DFT results

Mg4NiIn (space group P4/mmm), spin-orbit: if heavy
functional: phonons alone in r²SCAN, at 300 K
phonon-limited electrical resistivity at 300 K: 7.21 μΩ-cm
electron mean free path λ at 300 K (r2SCAN, with any SOC correction): 16.2 nm

Mn3Co4Al (space group I4/mmm)
functional: phonons alone in PBEsol, with the spins held in order, at 300 K
phonon-limited electrical resistivity at 300 K: 37.39 μΩ-cm

HfZrC (space group Imma), spin-orbit: if heavy
functional: the Boltzmann equation for a metal (on r²SCAN's electron-phonon coupling, with PBEsol's spin-orbit correction)
phonon-limited electrical resistivity at 300 K: 28.12 μΩ-cm
electrical resistivity due to phonon scattering at 300 K in the direction of highest conductivity (r²SCAN plus any spin-orbit coupling correction): 24.11 μΩ-cm
r2SCAN electrical resistivity anisotropy ratio (max/min, including any SOC correction): 1.42
electron mean free path λ at 300 K (r2SCAN, with any SOC correction): 10.4 nm
Drude relaxation time at 300 K (r2SCAN, with any spin-orbit correction): 21.7 fs
electrical resistivity of a square nanowire 8 nm wide at 300 K (r2SCAN, with any SOC correction): 49.9 μΩ-cm

Nd2Zn2Ga3 (space group Cmcm), spin-orbit: if heavy
functional: phonons alone in r²SCAN, at 300 K
phonon-limited electrical resistivity at 300 K: 36.08 μΩ-cm
electron mean free path λ at 300 K (r2SCAN, with any SOC correction): 4.5 nm

TiNbC2 (space group R-3m), spin-orbit: if heavy
functional: phonons alone in r²SCAN, at 300 K
phonon-limited electrical resistivity at 300 K: 18.84 μΩ-cm
300 K mean free path of conduction electrons: 5.6 nm

Sc2PS (space group R-3m), spin-orbit: if heavy
functional: phonons alone in r²SCAN, at 300 K
phonon-limited electrical resistivity at 300 K: 14.86 μΩ-cm
electron mean free path λ at 300 K (r2SCAN, with any SOC correction): 9.5 nm

TiV2C3 (space group P-3m1), spin-orbit: if heavy
functional: phonons alone in r²SCAN, at 300 K
phonon-limited electrical resistivity at 300 K: 49.03 μΩ-cm
electron mean free path λ at 300 K (r2SCAN, with any SOC correction): 2.9 nm

Sc3NbPd12 (space group Im-3m), spin-orbit: if heavy
functional: phonons alone in r²SCAN, at 300 K
phonon-limited electrical resistivity at 300 K: 11.39 μΩ-cm
electron mean free path λ at 300 K (r2SCAN, with any SOC correction): 32.9 nm

YHf3N4 (space group Cmmm), spin-orbit: if heavy
functional: the Boltzmann equation for a metal (on r²SCAN's electron-phonon coupling, with PBEsol's spin-orbit correction)
phonon-limited electrical resistivity at 300 K: 16.77 μΩ-cm
electrical resistivity due to phonon scattering at 300 K in the direction of highest conductivity (r²SCAN plus any spin-orbit coupling correction): 16.28 μΩ-cm
r2SCAN electrical resistivity anisotropy ratio (max/min, including any SOC correction): 1.09
electron mean free path λ at 300 K (r2SCAN, with any SOC correction): 5.8 nm
Drude relaxation time at 300 K (r2SCAN, with any spin-orbit correction): 5.6 fs
electrical resistivity of a square nanowire 8 nm wide at 300 K (r2SCAN, with any SOC correction): 24.5 μΩ-cm

YSc2S4 (space group Cmmm), spin-orbit: if heavy
functional: phonons alone in r²SCAN, at 300 K
phonon-limited electrical resistivity at 300 K: 25.73 μΩ-cm
electron mean free path λ at 300 K (r2SCAN, with any SOC correction): 10.0 nm

Ca2YAu3 (space group Cmcm), spin-orbit: if heavy
functional: the Boltzmann equation for a metal (on r²SCAN's electron-phonon coupling, with PBEsol's spin-orbit correction)
phonon-limited electrical resistivity at 300 K: 23.83 μΩ-cm
electrical resistivity due to phonon scattering at 300 K in the direction of highest conductivity (r²SCAN plus any spin-orbit coupling correction): 17.26 μΩ-cm
r2SCAN electrical resistivity anisotropy ratio (max/min, including any SOC correction): 3.51
electron mean free path λ at 300 K (r2SCAN, with any SOC correction): 10.6 nm
Drude relaxation time at 300 K (r2SCAN, with any spin-orbit correction): 17.0 fs
electrical resistivity of a square nanowire 8 nm wide at 300 K (r2SCAN, with any SOC correction): 29.3 μΩ-cm

CaLaZn10 (space group P6/mmm), spin-orbit: if heavy
functional: phonons alone in r²SCAN, at 300 K
phonon-limited electrical resistivity at 300 K: 19.07 μΩ-cm
electron mean free path λ at 300 K (r2SCAN, with any SOC correction): 8.5 nm

Fe3Ni12Zn (space group Im-3m)
functional: phonons alone in PBEsol, with the spins held in order, at 300 K
phonon-limited electrical resistivity at 300 K: 2.65 μΩ-cm
mean free path of conduction electrons at 300 K limited by lattice vibrations alone: 53.7 nm

Ti2AlC MAX phase (space group P63/mmc), spin-orbit: if heavy
functional: phonons alone in r²SCAN, at 300 K
phonon-limited electrical resistivity at 300 K: 11.14 μΩ-cm
electron mean free path λ at 300 K (r2SCAN, with any SOC correction): 15.7 nm
experimental value: resistivity 36 μΩ cm (211 MAX phase, 300 K)

FeNi4 (space group I4/m)
functional: phonons alone in PBEsol, with the spins held in order, at 300 K
phonon-limited electrical resistivity at 300 K: 2.26 μΩ-cm
mean free path of conduction electrons at 300 K limited by lattice vibrations alone: 67.1 nm
experimental value: FeNi4 (Fm-3m): resistivity 16 μΩ cm

Fe4Co8Ga3Ge (space group Pm-3m)
functional: phonons alone in PBEsol, with the spins held in order, at 300 K
phonon-limited electrical resistivity at 300 K: 6.53 μΩ-cm
mean free path of conduction electrons at 300 K limited by lattice vibrations alone: 22.1 nm

Ca2Zn7Ga (space group Amm2), spin-orbit: if heavy
functional: phonons alone in r²SCAN, at 300 K
phonon-limited electrical resistivity at 300 K: 21.71 μΩ-cm
electron mean free path λ at 300 K (r2SCAN, with any SOC correction): 7.7 nm

V7Pd (space group Im-3m), spin-orbit: if heavy
functional: phonons alone in r²SCAN, at 300 K
phonon-limited electrical resistivity at 300 K: 30.83 μΩ-cm
electron mean free path λ at 300 K (r2SCAN, with any SOC correction): 4.1 nm

HfTaN (space group P-3m1), spin-orbit: if heavy
functional: the Boltzmann equation for a metal (on r²SCAN's electron-phonon coupling, with PBEsol's spin-orbit correction)
phonon-limited electrical resistivity at 300 K: 52.19 μΩ-cm
electrical resistivity due to phonon scattering at 300 K in the direction of highest conductivity (r²SCAN plus any spin-orbit coupling correction): 34.92 μΩ-cm
r2SCAN electrical resistivity anisotropy ratio (max/min, including any SOC correction): 1.99
electron mean free path λ at 300 K (r2SCAN, with any SOC correction): 10.5 nm
Drude relaxation time at 300 K (r2SCAN, with any spin-orbit correction): 20.8 fs
electrical resistivity of a square nanowire 8 nm wide at 300 K (r2SCAN, with any SOC correction): 79.5 μΩ-cm

C15 HfFe2 (space group Fd-3m)
functional: phonons alone in PBEsol, with the spins held in order, at 300 K
phonon-limited electrical resistivity at 300 K: 19.90 μΩ-cm
mean free path of conduction electrons at 300 K limited by lattice vibrations alone: 6.0 nm

Ca2ZnSi (space group Amm2), spin-orbit: if heavy
functional: phonons alone in r²SCAN, at 300 K
phonon-limited electrical resistivity at 300 K: 34.57 μΩ-cm
electron mean free path λ at 300 K (r2SCAN, with any SOC correction): 8.9 nm

CoNiPt2 (space group P4/mmm)
functional: phonons alone in PBEsol, with the spins held in order, at 300 K
phonon-limited electrical resistivity at 300 K: 4.26 μΩ-cm
mean free path of conduction electrons at 300 K limited by lattice vibrations alone: 30.6 nm

V4W3Al (space group Im-3m), spin-orbit: if heavy
functional: the Boltzmann equation for a metal (on r²SCAN's electron-phonon coupling, with PBEsol's spin-orbit correction)
phonon-limited electrical resistivity at 300 K: 10.22 μΩ-cm
electrical resistivity due to phonon scattering at 300 K in the direction of highest conductivity (r²SCAN plus any spin-orbit coupling correction): 10.22 μΩ-cm
r2SCAN electrical resistivity anisotropy ratio (max/min, including any SOC correction): 1.00
electron mean free path λ at 300 K (r2SCAN, with any SOC correction): 16.6 nm
Drude relaxation time at 300 K (r2SCAN, with any spin-orbit correction): 25.5 fs
electrical resistivity of a square nanowire 8 nm wide at 300 K (r2SCAN, with any SOC correction): 28.2 μΩ-cm

Mg3TaIr4 (space group Im-3m), spin-orbit: if heavy
functional: the Boltzmann equation for a metal (on r²SCAN's electron-phonon coupling, with PBEsol's spin-orbit correction)
phonon-limited electrical resistivity at 300 K: 7.02 μΩ-cm
electrical resistivity due to phonon scattering at 300 K in the direction of highest conductivity (r²SCAN plus any spin-orbit coupling correction): 7.02 μΩ-cm
r2SCAN electrical resistivity anisotropy ratio (max/min, including any SOC correction): 1.00
electron mean free path λ at 300 K (r2SCAN, with any SOC correction): 26.5 nm
Drude relaxation time at 300 K (r2SCAN, with any spin-orbit correction): 29.3 fs
electrical resistivity of a square nanowire 8 nm wide at 300 K (r2SCAN, with any SOC correction): 12.2 μΩ-cm